{"formula": "ordered Cd0.75Hg0.25S0.5Se0.5", "sg": "No. 25", "xc": "mBEEF", "computed band gap [eV]": 0.87}
{"formula": "Au2CdSiTe4", "sg": "No. 121", "xc": "PET-OMAD-S (machine-learned potential)", "shear modulus (Hill average) [GPa]": 15.95, "Young's modulus (Hill average) [GPa]": 43.60, "elastic constant C11 [GPa]": 68.63, "elastic constant C12 [GPa]": 49.38, "elastic constant C13 [GPa]": 47.70, "elastic constant C33 [GPa]": 65.28}
{"formula": "Li2BiSbSe4", "sg": "No. 10", "case": "same cell size and shape as Li2BiSbS4", "xc": "r²SCAN+D3(BJ)", "lowest optical phonon at the zone centre (negative if imaginary) [cm⁻¹]": 52.22}
{"formula": "MgAgSn", "sg": "F-43m", "xc": "DFT-HSE06", "computed band gap [eV]": 0.00}
{"formula": "InAlBSb3", "sg": "No. 31", "xc": "DFT-r2SCAN", "remark": "without LO-TO splitting", "top optical phonon [cm-1]": 526}
{"formula": "ordered Na1.5Li0.5Te", "sg": "No. 115", "xc": "DFT-PBEsol", "mean electron mass [m_e]": 0.22}
{"formula": "MoPt2Zn", "sg": "No. 123", "case": "same cell size and shape as MoRh2Zn", "xc": "rMS-RPBEl", "computed band gap [eV]": 0.00}
{"formula": "Pb2ZnS3", "sg": "No. 12", "xc": "DFT-r2SCAN", "energy of formation [eV/atom]": -0.63}
{"formula": "Fe3Pt2Ni", "sg": "No. 123", "xc": "DFT-r2SCAN", "net moment [μB/atom]": 1.78}
{"formula": "Ba2ZrPbO6", "sg": "No. 225", "xc": "PET-MAD-S 1.6 (machine-learned potential)", "volume [Å³/atom]": 15.3}
{"formula": "RuPt3Cu2Al6", "sg": "No. 107", "xc": "PET-MAD-S 1.6 (machine-learned potential)", "remark": "doubtful: the cell and its end members may not have kept one structure", "energy of mixing from Ru2CuAl3 and Pt2CuAl3 in the P4/mmm structure [meV/atom]": -18.89}
{"formula": "AgAuCuVTe4", "sg": "No. 16", "xc": "DFT-PBEsol", "computed band gap [eV]": 0.34}
{"formula": "LuInW2O8", "sg": "No. 164", "case": "same cell size and shape as ScInW2O8", "xc": "DFT-HSE06", "mean distance to the nearest neighbour [Å]": 1.894, "mean distance from the Lu site to its 6 nearest neighbours [Å]": 2.185}
{"formula": "CuPtF6", "sg": "R-3", "case": "-1% uniaxial strain along [0001]", "xc": "MS1", "net moment [μB/atom]": 0.12}
{"formula": "CuYS2", "sg": "Pnma", "xc": "DFT-PBEsol", "computed smallest direct gap [eV]": 1.018}
{"formula": "Na4IrO4", "sg": "C2/m", "xc": "DFT-HSE06", "computed band gap [eV]": 2.11}